Crystal & Symmetry & Case & Method & Result \\
\hline
ZnCdS₂ & P-4m2 & - & DFT (PBE) & volume 22.9 Å^3/atom \\
L11 PtCu & - & at 15 GPa & DFT (PBEsol) & bulk resistivity × MFP, c direction 14.02 10⁻¹⁶ Ω m² \\